Q: What does HSE06 give for an As antisite on the Ga site paired with an As antisite on the Ga site in GaAs (gallium arsenide) (remark: shallow levels aren't counted)?
A: The highest stable charge state q_max is 3 e.

Task: estimate the r²SCAN+rVV10 result for the (103) ScNdSb surface in I4/mmm, tetragonal (top layer Sc, then Sb and, on the other side, top layer Sb, then Nd).
Answer: surface energy averaged over both terminations 1.28 J/m^2 and mean tensile surface stress averaged over in-plane directions 1.2 N/m

Task: estimate the r²SCAN+rVV10 result for ZnC₂S₂O₆F₆ (zinc triflate) in R3̄, rhombohedral.
Answer: energy per unit area required to peel a layer from the bulk 10.6 meV/Å^2, energy per atom required to isolate a layer from the bulk 13 meV atom⁻¹, depth of the monolayer valence band maximum below the vacuum level 7.94 eV and electron affinity of an isolated layer 1.25 eV

Q: What does r²SCAN+rVV10 with HSE06 band edges give for substitutional Al on the Be site in α-beryllium iodide?
A: The zero-phonon line for hole capture in charge state 0 is 2.93 eV, the reorganization energy for hole capture by the q = 0 defect is 1.04 eV, the ⟨ħω⟩ (h⁺ capture, initial q = 0) is 18 meV, the S (Huang–Rhys, lower bound) for h⁺ capture at q = 0 is 57.5, the classical NMP hole-capture barrier (initial charge state 0) is 0.86 eV and the emission peak energy for radiative hole capture in charge state 0 is 1.89 eV.